Computed values

| Crystal | Symmetry | System | Theory | Remark | ²⁹Si principal hyperfine coupling constant (smallest in magnitude) [MHz] | Middle principal silicon-29 HFC value by magnitude [MHz] | Largest-magnitude principal value of the ²⁹Si hyperfine tensor [MHz] |
|---|---|---|---|---|---|---|---|
| 4H-silicon carbide | - | $\mathrm{B_{C}}$-$\mathrm{H_{i}}$, 4H polytype, charge -1, spin 1/2, on the quasi-cubic site of C, about Cs symmetry, nucleus: Si with 1 H at 1.68 Å, 3 C at 1.87 to 1.90 Å and 1 B at 1.98 Å, 1.68 Å from the atom with the most spin | HSE06 | this charge is never the stable one; the isotropic part lacks core polarization | -40.0 | -41.7 | -55.6 |
| diamond cubic Si | Fd-3m | Sc on Si's site, charge 0, spin 1/2, about Cs symmetry, nucleus: Si with 4 Si at 2.32 to 2.36 Å, 2.32 Å from the atom with the most spin, mean of 2 alike | HSE06 | sensitive to the k-mesh; rough, as it's sensitive to the k-mesh; the isotropic part lacks core polarization | 1.59 | 8.25 | 11.2 |